Simulation summary

| Compound | System | Theory | Remark | Standard Gibbs free energy change at 25 °C [kJ/mol] |
|---|---|---|---|---|
| aqueous conversion of [Sc(C3H3O4)(H2O)5]²⁺ (pentagonal bipyramidal, singlet, ligand bound by 2 carboxyl O, protonated at carboxyl O) to [Sc(C3H3O4)(H2O)6]²⁺ (capped trigonal prismatic, singlet, ligand bound by 1 carboxyl O, protonated at carboxyl O) | balanced by liquid water; ligand, in any protonation state: malonate | LC-ωPBE-D3(BJ)/SMD//B3LYP-D4 with no outer waters | not checked against measurements | 17.8 |
| the aqueous conversion of [Ce(C4H4O5)(H2O)6]⁺ (tricapped trigonal prismatic, doublet, ligand bound by 1 alcohol OH and 2 carboxyl O, protonated at coordinated alcohol O) to [Ce(C4H4O5)(H2O)6]⁺ (square antiprismatic, doublet, ligand bound by 2 carboxyl O, protonated at alcohol O) | ligand, in any protonation state: L-malate | ωB97M-V/SMD//B3LYP-D4 with no outer waters | not checked against measurements | 10.5 |
| aqueous conversion of [Mo(C2H4NO2)(OH)3(H2O)] (distorted octahedral, triplet, ligand bound by 1 amine N and 1 carboxyl O) to [MoO(C2H4NO2)(OH)(H2O)2] (octahedral, singlet, ligand bound by 1 amine N and 1 carboxyl O) | balanced by liquid water; ligand, in any protonation state: glycinate | PBE0-D3(BJ)/SMD//B3LYP-D4 with no outer waters | not checked against measurements | 29.7 |
| aqueous conversion of [V(C2H4O2)(OH)(H2O)4]²⁺ (octahedral, triplet, ligand bound by 1 carboxyl O, protonated at carboxyl O) to [V(C2H3O2)(H2O)5]²⁺ (capped trigonal prismatic, triplet, ligand bound by 2 carboxyl O) | balanced by liquid water; ligand, in any protonation state: acetate | PBE0-D3(BJ)/SMD//B3LYP-D4 with no outer waters | not checked against measurements | 13.5 |
| the aqueous conversion of [Zr(C2H3O2)(OH)2(H2O)5]⁺ (dodecahedral, singlet, ligand bound by 1 carboxyl O) to [Zr(C2H3O2)(OH)2(H2O)4]⁺ (dodecahedral, singlet, ligand bound by 2 carboxyl O) | balanced by liquid water; ligand, in any protonation state: acetate | LC-ωPBE-D3(BJ)/SMD//B3LYP-D4 with no outer waters | not checked against measurements | -18.8 |
| aqueous conversion of [Mn(C2O4)2(H2O)2]²⁻ (distorted octahedral, sextet, ligand bound by 4 carboxyl O) to [Mn(C2O4)2(H2O)3]²⁻ (octahedral, sextet, ligand bound by 3 carboxyl O) | balanced by liquid water; ligand, in any protonation state: oxalate | ωB97M-V/SMD//B3LYP-D4 with no outer waters | not checked against measurements | 26.6 |
| the aqueous conversion of [WF2(OH)3(H2O)]⁻ (octahedral, triplet) to [WF2(OH)3]⁻ (trigonal bipyramidal, triplet) | balanced by liquid water | ωB97M-V/SMD//B3LYP-D4 with no outer waters | not checked against measurements | 0.5 |
| the aqueous conversion of [Sc(C6H4O2)(OH)(H2O)3] (octahedral, singlet, ligand bound by 2 phenolic O) to [Sc(C6H4O2)(OH)(H2O)4] (pentagonal bipyramidal, singlet, ligand bound by 2 phenolic O) | balanced by liquid water; ligand, in any protonation state: catecholate | ωB97M-V/SMD//B3LYP-D4 with 12 explicit outer waters and a learned potential's vibrations | not checked against measurements; unsure by about 10 kJ/mol | 4.0 |
| aqueous conversion of [Zr(H3SiO4)(OH)2(H2O)3]⁺ (distorted octahedral, singlet, ligand bound by 1 O, protonated at O ×3) to [Zr(H3SiO4)(OH)2(H2O)5]⁺ (dodecahedral, singlet, ligand bound by 1 O, protonated at O ×3) | balanced by liquid water; ligand, in any protonation state: silicate | r2SCAN-D4/SMD//B3LYP-D4 with no outer waters | not checked against measurements | 36.7 |
| aqueous conversion of [Sn(NO3)(OH)(H2O)] (roughly pyramidal, with the ion at the apex, singlet, ligand bound by 2 O) to [Sn(NO3)(OH)(H2O)3] (square pyramidal, singlet, ligand bound by 1 O) | balanced by liquid water; ligand, in any protonation state: nitrate | LC-ωPBE-D3(BJ)/SMD//B3LYP-D4 with no outer waters | not checked against measurements | 25.7 |
| aqueous conversion of [La(C10H12N2O8)(H2O)3]⁻ (roughly capped square antiprismatic, singlet, ligand bound by 2 amine N and 4 carboxyl O) to [La(C10H12N2O8)]⁻ (octahedral, singlet, ligand bound by 2 amine N and 4 carboxyl O) | balanced by liquid water; ligand, in any protonation state: ethylenediaminetetraacetate | r2SCAN-D4/SMD//B3LYP-D4 with no outer waters | not checked against measurements | -5.8 |
| aqueous conversion of [Zr(C5H7O2)2(OH)2] (distorted octahedral, singlet, ligand bound by 4 carbonyl O) to [Zr(C5H7O2)2(OH)2(H2O)] (pentagonal bipyramidal, singlet, ligand bound by 4 carbonyl O) | balanced by liquid water; ligand, in any protonation state: acetylacetonate | r2SCAN-D4/SMD//B3LYP-D4 with no outer waters | not checked against measurements | 15.6 |
| aqueous conversion of [Cu(C6H4O2)2]³⁻ (roughly seesaw, singlet, ligand bound by 4 phenolic O) to [Cu(C6H4O2)2]³⁻ (T-shaped, singlet, ligand bound by 3 phenolic O) | ligand, in any protonation state: catecholate | LC-ωPBE-D3(BJ)/SMD//B3LYP-D4 with no outer waters | not checked against measurements | -3.4 |
| aqueous conversion of [Sn(C3H2O4)(OH)]⁻ (distorted trigonal pyramidal, singlet, ligand bound by 2 carboxyl O) to [Sn(C3H2O4)(OH)(H2O)]⁻ (trigonal pyramidal, singlet, ligand bound by 1 carboxyl O) | balanced by liquid water; ligand, in any protonation state: malonate | ωB97M-V/SMD//B3LYP-D4 with no outer waters | not checked against measurements | 28.2 |
| aqueous conversion of [Fe(CH2N5)(OH)(H2O)4] (octahedral, quintet, ligand bound by 1 ring N) to [Fe(CH2N5)(OH)(H2O)3] (trigonal bipyramidal, quintet, ligand bound by 1 ring N) | balanced by liquid water; ligand, in any protonation state: 5-aminotetrazolate | LC-ωPBE-D3(BJ)/SMD//B3LYP-D4 with no outer waters | not checked against measurements | -13.4 |
| aqueous conversion of [Mn(SO4)(OH)(H2O)4]⁻ (distorted octahedral, sextet, ligand bound by 1 sulfuryl O) to [Mn(SO4)(OH)(H2O)2]⁻ (tetrahedral, sextet, ligand bound by 1 sulfuryl O) | balanced by liquid water; ligand, in any protonation state: sulfate | LC-ωPBE-D3(BJ)/SMD//B3LYP-D4 with no outer waters | not checked against measurements | -10.3 |
| aqueous conversion of [CuI2(H2O)]⁻ (distorted trigonal planar, singlet) to [CuI2(H2O)2]⁻ (tetrahedral, singlet) | balanced by liquid water | PBE0-D3(BJ)/SMD//B3LYP-D4 with no outer waters | not checked against measurements | 15.5 |
| aqueous conversion of [MoO2(C3H2O4)(C3H3O4)(H2O)]⁻ (distorted octahedral, singlet, ligand bound by 3 carboxyl O, protonated at carboxyl O) to [MoO2(C3H3O4)2(OH)]⁻ (octahedral, singlet, ligand bound by 3 carboxyl O, protonated at carboxyl O ×2) | balanced by liquid water; ligand, in any protonation state: malonate | r2SCAN-D4/SMD//B3LYP-D4 with no outer waters | not checked against measurements | -3.1 |
| aqueous conversion of [Ti(NH3)(OH)4(H2O)] (distorted octahedral, singlet) to [TiO(NH3)(OH)2] (tetrahedral, singlet) | balanced by liquid water | LC-ωPBE-D3(BJ)/SMD//B3LYP-D4 with no outer waters | not checked against measurements | -9.1 |
| the aqueous conversion of [WO(C2H4NO2)(OH)2(H2O)] (distorted octahedral, doublet, ligand bound by 1 amine N and 1 carboxyl O) to [WO(C2H5NO2)(OH)3] (trigonal bipyramidal, doublet, ligand bound by 1 carboxyl O, protonated at amine N) | balanced by liquid water; ligand, in any protonation state: glycinate | PBE0-D3(BJ)/SMD//B3LYP-D4 with no outer waters | not checked against measurements | 0.0 |
| aqueous conversion of [La(HO2)2(OH)(H2O)3] (dodecahedral, singlet, ligand bound by 2 O and 2 OH, protonated at coordinated O ×2) to [La(HO2)2(OH)(H2O)5] (tricapped trigonal prismatic, singlet, ligand bound by 1 O and 2 OH, protonated at coordinated O ×2) | balanced by liquid water; ligand, in any protonation state: peroxide | ωB97M-V/SMD//B3LYP-D4 with 12 explicit outer waters and a learned potential's vibrations | not checked against measurements; unsure by about 10 kJ/mol | 4.0 |
| aqueous conversion of [WO2(C6H4NO2)(OH)2]⁻ (octahedral, singlet, ligand bound by 1 carboxyl O and 1 ring N) to [WO3(C6H4NO2)(H2O)]⁻ (octahedral, singlet, ligand bound by 1 carboxyl O and 1 ring N) | balanced by liquid water; ligand, in any protonation state: picolinate | ωB97M-V/SMD//B3LYP-D4 with 12 explicit outer waters and a learned potential's vibrations | not checked against measurements; unsure by about 10 kJ/mol | 9.0 |
| aqueous conversion of [Fe(C7H6N2)(H2O)5]³⁺ (octahedral, sextet, ligand bound by 1 ring N, protonated at ring N) to [Fe(C7H6N2)(H2O)6]³⁺ (pentagonal bipyramidal, sextet, ligand bound by 1 ring N, protonated at ring N) | balanced by liquid water; ligand, in any protonation state: benzimidazole | PBE0-D3(BJ)/SMD//B3LYP-D4 with no outer waters | not checked against measurements | 51.7 |
| aqueous conversion of [Hf(H2P2O7)(OH)2(H2O)4] (capped trigonal prismatic, singlet, ligand bound by 1 phosphoryl O, protonated at phosphoryl O ×2) to [Hf(HP2O7)(OH)(H2O)3] (pentagonal bipyramidal, singlet, ligand bound by 3 phosphoryl O, protonated at phosphoryl O) | balanced by liquid water; ligand, in any protonation state: pyrophosphate | PBE0-D3(BJ)/SMD//B3LYP-D4 with no outer waters | not checked against measurements | -12.1 |